First-principles data

Crystal & Space group & System & Theory & Remark & Result \\
\hline
interstitial O near the interface of SiO2 on the polar faces of 4H-SiC (model 3) & - & 5.6 Å into the 4H-SiC from interface 1, the Si face, (0001), of 4H-SiC against SiO2, bonded to 1 C + 2 Si at charge +2, bonded to 4 Si at charge -2 & HISS & one site in one model; its depth differs with its charge; the same calculation in HSE06 missed its lab check & transition level above valence band of 4H-SiC (+1/0) 0.61 eV; transition level above valence band of 4H-SiC (0/-2) 3.10 eV \\
intergranular diffusion of Cu along the Σ5 (310)[001] symmetrical tilt boundary in fcc Ir & - & - & RPBE & the same calculation in r2SCAN missed its lab check & activation energy including any defect formation (along [001]) 2.15 eV; activation energy including any defect formation (along [1-30]) 2.04 eV; activation energy in the easiest direction minus the bulk's -1.77 eV; activation energy in the easiest direction minus the bulk's, plus the segregation energy -2.04 eV \\
α-quartz SiO2 & P3_221 & pair made of a Zr-on-Si substitution and the Cu interstitial, charge 0, spin 1/2, about C1 symmetry, nucleus: O with 1 Si at 1.59 Å and 1 Zr at 2.00 Å, 2.44 Å from the atom with the most spin & HSE & this charge is never the stable one & isotropic ¹⁷O hyperfine coupling a -44.0 MHz; axial ¹⁷O hyperfine coupling b (A∥ = a + 2b) -15.3 MHz; quadrupole coupling eQVzz/h of ¹⁷O -2.58 MHz; field-gradient asymmetry η 0.38; net spin on the atom (in its Voronoi cell) 0.106 electrons; net s spin on the atom (in its PAW sphere) 0.005 electrons \\
Mo2C & Pbcn & Zr on Mo's site & r²SCAN & - & Bader charge of Zr 1.61 e; magnetic moment of Zr 0 μB; relaxation volume 5.2 Å³; shortest Zr-C distance 2.20 Å \\
monoclinic HfO2 & P2_1/c & pair made of a Ca-on-Hf substitution and a Ti-on-Hf substitution, charge -1, spin 1/2, about C1 symmetry & r2SCAN on HSE06 geometries & this charge is never the stable one & net spin on all the Ca atoms 0.01 electrons; net spin on all the Hf atoms -0.02 electrons; net spin on all the O atoms 1.04 electrons; net spin on all the Ti atoms -0.02 electrons \\
monoclinic ZrO2 & P2_1/c & pair made of a Sc-on-Zr substitution and a Ti-on-Zr substitution, charge 0, spin 1/2, about C1 symmetry, nucleus: Sc with 7 O at 2.12 to 2.34 Å, part of the defect, 2.19 Å from the atom with the most spin & DD-PBE0 on HSE06 geometries & not checked against measurements; a lower, rearranged state exists & quadrupole coupling eQVzz/h of ⁴⁵Sc 15.9 MHz \\
Al2SbAs & P-4m2 & H on Sb's site, an ordered alloy & DD-RSH-CAM & - & distance from the H atom to its nearest neighbour, Al (charge +2) 1.87 Å; displacement of the H atom from the lattice site (charge +2) 1.22 Å; distance from the H atom to its nearest neighbour, Al (charge 0) 1.85 Å; displacement of the H atom from the lattice site (charge 0) 1.41 Å \\
gas-phase ligand exchange Rh(acac)(cod) + SiH2Cl2 → RhH(cod) + SiHCl2OC(CH3)(CHC(CH3)(O)) & - & acac: acetylacetonate, cod: 1,5-cyclooctadiene & ωB97X-D3(BJ) & - & Rh-O distance (reacting bond in the first reactant) 2.05 Å; Rh-O Mayer bond order (reacting bond in the first reactant) 0.70; Hirshfeld charge on the Rh in the first reactant 0.34 e; Si-H distance (reacting bond in the second reactant) 1.47 Å; Si-H Mayer bond order (reacting bond in the second reactant) 0.94; Hirshfeld charge on the Si in the second reactant 0.35 e \\
Na/Al co-substituted wurtzite ZnO with cation-site fractions of 4.17% Na and 4.17% Al & - & stress-free, one quasi-random Zn44Na2Al2O48 cell, uniform polarization reversal through the layered hexagonal structure & DFT-LDA & the same calculation in r2SCAN+rVV10 missed its lab check; real films switch at far lower fields & intrinsic coercive field from the path's steepest slope (forward) 19.6 MV/cm; intrinsic coercive field from the path's steepest slope (backward) 19.4 MV/cm \\
added hydrogen atom in amorphous Ta50Si20N30 & - & in one cell, at the most stable site, with nearby atoms Ta 1.91, Ta 1.97, Ta 2.00, Ta 2.05 Å away, without zero-point energy & r²SCAN & not checked against measurements; a learned potential made the glass & solution energy at the most stable site (per atom, from H2 gas) -0.10 eV \\
glassy GeS2 & - & reaction Ge-S + H2S → Ge-SH + H-S of one molecule with one Ge-S bond, at one 2.26 Å bond picked as typical, with the attacked Ge bonded to 4 S, and the leaving S to 2 Ge at an angle of 82° to the bond & r2SCAN+rVV10 & a learned potential made the glass & calculated gap of the cell at Γ (before the molecule comes) 1.96 eV; calculated gap of the cell at Γ (with the molecule beside it, before it reacts) 1.96 eV; calculated gap of the cell at Γ (at the transition state) 1.97 eV; calculated gap of the cell at Γ (in the product) 1.98 eV \\
amorphous Ga-Zn oxide (Ga:Zn = 2:1) & - & O atom (neighbours Ga at 1.98 Å (which has 4 O), Zn at 2.03 Å (4 O), Zn at 2.09 Å (4 O), Zn at 2.09 Å (4 O); 2.44 Å from the defect) at an O vacancy holding two H (charge +1; as H2; the missing O was bonded to 2 Ga and 2 Zn; nearest metals Ga at 2.2 Å, Ga at 2.3 Å, Zn at 2.3 Å, Zn at 2.4 Å and Zn at 3.4 Å) & r²SCAN & not checked against measurements; a learned potential made the glass; this form is never the stable one in HSE06 & isotropic ¹⁷O hyperfine coupling -59.9 MHz; principal ¹⁷O hyperfine value (smallest in size) -50.9 MHz; principal ¹⁷O hyperfine value (middle in size) -50.9 MHz; principal ¹⁷O hyperfine value (largest in size) -77.8 MHz \\
Cl-doped amorphous In-Zn-O (one Cl_O, In:Zn = 2:1) & - & at an O site originally bonded to In at 2.10 Å, In at 2.18 Å, In at 2.26 Å, In at 2.26 Å & DD-PBE0 & a learned potential made the glass; not checked against measurements; one site in one model & Fermi level, counted upwards from the conduction band minimum, at which the ion takes two electrons and parts into a neutral O vacancy and a distant ion (charge +1) 0.45 eV \\
clean RuAl(110) & - & ordered monolayer of the phosphonic acid C11H26NO3P (R-PO(OH)2 → RPO3H* + ½ H2, R = 11-aminoundecyl), 3.99 molecules per nm², 1 per cell & r2SCAN+rVV10 on rev-vdW-DF2 geometries & not checked against measurements; r2SCAN+rVV10's magnetism here may be an artefact & reaction energy per molecule (from the uncoated surface and the gas, negative if favourable) -2.93 eV; work function of the uncoated surface 4.80 eV \\
gas-phase dissociative electron attachment e⁻ + PtCl2(PMe3) → PtCl(PMe3)⁻ + Cl & - & - & B2GP-PLYP-D3(BJ)//ωB97X-D3(BJ) & not checked against measurements & thermochemical threshold energy at 0 K 0.98 eV \\
hydrogenated amorphous carbon (a-C:H) with 36% H (modelled as C96H54) & - & reaction C=C + HBr → C(Br)-CH of one molecule with one C=C bond, at one 1.35 Å bond picked for a low transition state, with the attacked C bonded to 1 H and 2 C, and the double bond's other C to 1 H and 2 C at angles of 118° and 125° to the bond, in the product & r2SCAN+rVV10 & the glass is a bond-switching model & distance from the attacked C to the double bond's other C 1.53 Å; distance from the attacked C to the molecule's Br 2.02 Å; distance from the molecule's Br to the transferred H 3.20 Å; distance from the double bond's other C to the transferred H 1.09 Å \\
•N≡Si2Al dangling bond with an added F, near the interface of Si3N4 on polar-face Al0.25Ga0.75N & - & 1.1 Å into the amorphous Si3N4 from interface 1, the metal face, (0001), of Al0.25Ga0.75N against Si3N4 & r²SCAN & one site in one model; the carrier is trapped on other atoms nearby; the site was built around H, so may be tight; a lower structure may be missing; a nearby site is lower; a lower state of another sort isn't counted; not checked against measurements & binding energy (positive if bound) relative to interstitial F 4.7 Å into the amorphous Si3N4 (Fermi level at the VBM of Al0.25Ga0.75N) -0.30 eV \\
(100)-oriented freestanding β-Ga2O3 (C2/m) film 6 cation layers thick & - & indexed on a 12.2 × 3.0 × 5.8 Å cell, 2×1 cell, bare, doped with 1 Al for Ga per 35 Å² cell, dopants in the middle layers & PBEsol on r2SCAN+rVV10 geometries & not checked against measurements & solution energy (taking up corundum and giving off β-Ga2O3) 0.053 eV per Al; magnitude of the change on doping in the vacuum-level step 0.10 eV \\
thallium substituted into the Σ9 (221)[1-10] symmetric tilt grain boundary of fcc gold & - & one Tl atom per 0.51 nm² of boundary, pulled along its normal at 0 K with the lateral lattice held, 76-site bicrystal 5.8 Å across at its narrowest with boundaries 13 Å apart, strain counted from the clean bicrystal's length & r²SCAN & - & distance between the Au-Au neighbours that the load stretches most (at 0% strain) 2.98 Å; radius of the largest void, to the nearest nucleus (at 0% strain) 2.3 Å \\
Al3Sc & Pm-3m & randomly placed Ar atoms on Sc sites, 5.8 per 100 lattice sites, or 23% of the Sc sites & r2SCAN on PBEsol geometries & many defects may have changed form on relaxing & density of states at the Fermi level 0.31 states/(eV atom) \\
the first intermediate in the aqueous cleavage of the Ge-Si bond of Ge(OH)F2-SiH3 (a cluster model of SiGe) by HF2⁻ & - & 3 further explicit waters, etchant at 1 mol/L, associative path; at this point: adduct & ωB97M-V/SMD//B3LYP-D4 & - & Ge-Si Wiberg bond order (bond to the leaving group) 0.91; intrinsic atomic orbital charge on the central Ge 1.41 e; intrinsic atomic orbital charge on the leaving Si 0.43 e \\
the aqueous cleavage of the Si-O bond of SiF3-OSi(CH3)3 (a cluster model of a silylated oxide or low-k film) by water & - & 3 further explicit waters, in pure water, associative path & r2SCAN-D4/SMD//B3LYP-D4 & this method missed its lab check & Gibbs energy barrier at 25 °C (largest rise from the reactants or any minimum reached first) 38.5 kJ/mol; log10 of the Eyring rate per bond in s⁻¹ (25 °C, in pure water) 6.1 \\
ZrCp(NMe2)3 adsorbed on bare θ-TaN(0001), ending in Ta & - & coverage 1.12 per nm², intact & vdW-DF2 & the same calculation in r2SCAN+rVV10 missed its lab check; partly dissociated, with a bond stretched by over 18%; the surface is metastable, as it has a lower form; at best metastable, as a reacted form is lower in r2SCAN+rVV10 & adsorption energy (negative if bound) -2.24 eV \\
adsorbed SiH3SiH2 on Si-terminated NiSi2(111) carrying 8.7 pre-adsorbed Cl per nm² & - & 1.15 nm² cell & rev-vdW-DF2 & the surface itself rearranges; the layer rearranges into a higher form than its reference, and a lower one may exist & shortest bond from adsorbate Si to surface Si 2.39 Å; longest Si-H bond length within the adsorbate 1.50 Å; Si-Si bond length within the adsorbate 2.35 Å \\
a regular Ga-O bond near the interface of amorphous SiO2 on β-Ga2O3(-201) & - & 0.0 Å into the β-Ga2O3 from interface 1, total charge 0, reaction: Ga-O + HCl → Ga-Cl + H-O & RPBE + transition-state theory with a kT/h prefactor & one path at one site in one model; the bonds that change differ from those named; not checked against measurements & log10 of the zero-point-corrected forward rate per second (at 125 °C) -4.3; log10 of the zero-point-corrected forward rate per second (at 400 °C) 3.0; log10 of the zero-point-corrected reverse rate per second (at 125 °C) -5.7; log10 of the zero-point-corrected reverse rate per second (at 400 °C) 2.2 \\
amorphous oxide of In and Ga in the atomic ratio 1:2 & - & In atom (with a share of the trapped electrons; neighbours O at 2.09, 2.18, 2.19 and 2.33 Å; nearest metal Ga at 2.96 Å; 1.95 Å from the defect) at an O vacancy (charge 0; the missing O was bonded to 3 In and 1 Ga; nearest metals Ga at 1.8 Å, In at 2.0 Å, In at 2.0 Å, In at 2.8 Å and In at 3.6 Å) & r²SCAN & a learned potential made the glass & gain of s electrons in the atom's sphere (relative to the same atom without the defect) 0.08 \\
oxygen vacancy near the interface of germanium (111) with GeO2 & - & 2.3 Å into the amorphous GeO2 from interface 1, at a site bonded to 2 Ge, Fermi level at the VBM of Ge, against O2 molecules & HSE & one site in one model; the carrier is trapped on other atoms nearby; not checked against measurements & formation energy (charge -2) 5.30 eV \\
glassy Sc2O3 & - & one Ne atom, at one cell's bottleneck, in a ring of 4 Sc and 4 O atoms, centred 1.92 Å from the nearest atom of the undisturbed glass, closest contact Ne to O 2.16 Å & rev-vdW-DF2 on r2SCAN+rVV10 geometries & not checked against measurements; a learned potential made the glass & barrier to permeation (highest point of the easiest path through the glass, relative to the free gas) 2.32 eV; barrier to diffusion (highest point of the easiest path through the glass, relative to the lowest site) 1.38 eV \\
diamond-cubic Ge & Fd-3m & C–vacancy pair, at the measured lattice, charge -2, spin 1, about Cs symmetry, nucleus: Ge with 4 Ge at 2.46 to 2.49 Å, 7.11 Å from the atom with the most spin, mean of 2 alike & DD-PBE0 on HSE06 geometries & the isotropic part lacks core polarization & isotropic ⁷³Ge hyperfine coupling a -4.11 MHz; axial ⁷³Ge hyperfine coupling b (A∥ = a + 2b) -1.04 MHz \\
oxidation of the Si–Ge bond in SiGe (modeled by the cluster SiH(GeH3)(OH)-GeH3) by H2O2 combined with NH3 in aqueous solution & - & 3 further explicit waters, etchant at 1 mol/L, its parts already together, multistep oxidation & PBE0-D3(BJ)/SMD//B3LYP-D4 & this method missed its lab check & Gibbs energy of the reactant complex relative to the separated reactants (25 °C) 12.7 kJ/mol; Gibbs energy of the first transition state relative to the separated reactants (Si-O forms and H transfer, 25 °C) 38.3 kJ/mol; Gibbs energy of the intermediate relative to the separated reactants (adduct, 25 °C) 34.0 kJ/mol; Gibbs energy of the second transition state relative to the separated reactants (Ge-O forms, Si-Ge breaks, O-O breaks and H transfer, 25 °C) 35.9 kJ/mol; Gibbs energy of the product complex relative to the separated reactants (25 °C) -418.5 kJ/mol \\
adsorbate-free α-Al2O3(1-102) & - & etch step PF3(g) → F (on 1 Al) + PF2 (on 2 Al and 1 O) (PF3 breaking its P-F bond), 1.22 nm² cell & HSE06-D3(BJ)//r2SCAN+rVV10 & not checked against measurements; the path starts from an adduct; the saddle covers only a later part of the step; the saddle covers only part of the step & reverse barrier 0.16 eV \\
Sc,H-codoped polar orthorhombic Hf0.5Zr0.5O2 (Pca2₁) with Sc on 6.25% of cation sites and H on 3.12% of anion sites & - & stress-free, one quasi-random Hf15Zr15Sc2O62H2 cell, single domain, axis 1 the long one and 3 along the polarization as counted from fluorite & r2SCAN+rVV10 & not checked against measurements & piezoelectric constant d33 -2.0 pm/V; piezoelectric constant d31 -2.2 pm/V; piezoelectric constant d32 -2.5 pm/V; piezoelectric constant d15 -2.5 pm/V; piezoelectric constant d24 6.8 pm/V; piezoelectric constant d33,f of a clamped film (along c) -3.48 pm/V \\